Computed values

## tetragonal CuAl$_2$ (I4/mcm, No. 140), vacancy-mediated magnesium diffusion, Al-site substitutional–vacancy pair, vacancy also on the Al site
RPBE on r2SCAN geometries results
remark: not checked against measurements; an upper bound; activation energies built on it missed their lab check
migration energy in the (110) plane: 1.01 eV
upper bound on the 3D migration barrier: 1.32 eV
E$_{saddle}$,max (solute hops) − E$_{min}$ (solute–vacancy pair): 0.78 eV

## bare RuAl(110) surface, surface Ru atom (bonded to 6 Al and 4 Ru, and to Cl and Mo of the adsorbate; 0.1 Å above the adsorbate-free surface's top heavy atom) beside reacted MoCl5 (split into Cl4Mo (on Al and Ru) and Cl (on Al and Ru)), surface coverage 1.00 nm⁻²
r2SCAN ΔSCF on r2SCAN+rVV10 geometries results
remark: its lab check passed, but had no case like this; other products may be lower
Ru 3d5/2 core-level shift with respect to the substrate line: 0.10 eV
Ru 3d5/2 CLS in the initial-state approximation, relative to the substrate peak: 0.13 eV
final-state contribution to the Ru 3d5/2 core-level shift relative to the substrate peak: -0.03 eV